Calculations on monoclinic Sc5InO9 [No. 8] with PBE (remark: doubtful: it includes the strain energy of another functional's geometry) yield an excess enthalpy over a mechanical mixture of C2/m In2O3 and C2/m Sc2O3 of 18.50 meV atom⁻¹.

With r²SCAN, we obtain for Sc4In2O9 [Cm] (remark: doubtful: it includes the strain energy of another functional's geometry) an excess enthalpy over a mechanical mixture of C2/m In2O3 and C2/m Sc2O3 of 21.74 meV atom⁻¹.